DFT results

With DFT (r2SCAN), we obtain for Ta3Nb (space group Cmcm) (+2.25% shear strain between [001] and [100]) a mean nearest-neighbour distance of 2.824 Å, a minimum distance from Ta to its nearest neighbors of 2.816 Å and a maximum first-shell Ta–neighbour separation r_max of 2.902 Å.
With AM05, we obtain for Ca2TiO4 (space group No. 139) a mean atomic volume of 12.3 Å^3/atom.
With hybrid DFT (HSE06), we obtain for Ru11Si5 (space group No. 221) a mean density of states in a window of roughly ±0.4 eV centred on E_F of 0.260 states/eV per atom, a spin polarization near the Fermi level of 9.32 % and a maximum site-projected spin moment of 1.291 μB.
Calculations on Ca3GeO5 (space group No. 215) (-0.5% biaxial strain in the (001) plane) with vdW-DF2 yield a mean atomic volume of 15.3 Å^3/atom.
With DFT (r2SCAN), we obtain for CrPd5Te (space group No. 123) a ΔH_f of -0.23 eV atom⁻¹.
Calculations on Ti4GaSn (space group No. 187) with PET-MAD-S 1.6 (machine-learned potential) yield a ΔH_f of -0.41 eV atom⁻¹.
Calculations on Ta7Co (space group No. 229) with DFT-PBEsol yield a mean atomic volume of 16.7 Å^3/atom.
Calculations on ordered PdSi1.5Ge0.5 (space group No. 224) with DFT (r2SCAN) yield a mean density of states in a window of roughly ±0.4 eV centred on E_F of 0.283 states/eV per atom.